First-principles data

Formula  Case  Theory  Remark  Total ionisation cross section σ$_{ion}$ for 8 eV electrons [Å²]  Total ionisation cross section σ$_{ion}$ for 10 eV electrons [Å²]  Total ionisation cross section σ$_{ion}$ for 12 eV electrons [Å²]  Total ionisation cross section σ$_{ion}$ for 15 eV electrons [Å²]  Total ionisation cross section σ$_{ion}$ for 20 eV electrons [Å²]  Total ionisation cross section σ$_{ion}$ for 30 eV electrons [Å²]
gaseous InH2(NMe3)  name: dihydrido(trimethylamine)indium  binary-encounter-Bethe (BEB) theory on Hartree-Fock orbitals with an ωB97M-V threshold  not checked against measurements  0.506  1.07  1.89  3.25  6.26  10.7